N occupying the oxygen site in underdense a-InGaZnO4 (ρ = 5.24 g cm⁻³), at an O site originally bonded to Ga at 1.82 Å, In at 2.15 Å, In at 2.19 Å / HISS (remark: a learned potential made the glass; not checked against measurements, and a related check on crystals missed; a single hole may be bound too weakly; one site in one model) / trap depth Ec − Et (1+/0) 2.03 eV / trap depth Ec − Et (0/1-) 0.57 eV / trap level Et − Ev (1+/0) 1.41 eV / trap level Et − Ev (0/1-) 2.87 eV